DFT results

At the DFT-PBEsol level, Mg→Al substitution (Mg in place of Al) at the Σ3 (111)[1-10] symmetric tilt GB in CsCl-structure RuAl (one solute atom per 0.62 nm²) (remark: not checked against measurements) shows a solute segregation energy to the energetically preferred site from a substitutional site in bulk RuAl (negative if bound) of -1.00 eV.